Simulation summary

Formula & Case & Functional & Remark & Mean phonon-defect scattering rate (2 THz) [ns⁻¹] & Mean phonon-defect scattering rate (3 THz) [ns⁻¹] & Mean phonon-defect scattering rate (4 THz) [ns⁻¹] & Mean phonon-defect scattering rate (6 THz) [ns⁻¹] & Mean phonon-defect scattering rate (8 THz) [ns⁻¹] & Mean phonon-defect scattering rate (12 THz) [ns⁻¹] \\
\hline
4H-silicon carbide & Fe substituting for C ($\mathrm{Fe_{C}}$), polytype 4H, Fe relaxed away from the quasi-cubic C position, defect charge +2, 2 unpaired electrons, 1×10²⁰ defects per cm³, phonon scattering by carriers excluded & HSE06 (partly with r²SCAN force constants) + T-matrix and Boltzmann transport & the same calculation in r2SCAN missed its lab check on dopants that give free carriers; the defect's scattering is probably a little low; leaves out scattering by the defect's spin or reorientation; from a small supercell, whose images affect the defect strongly & 0.56 & 7.1 & 130 & 100 & 170 & 150 \\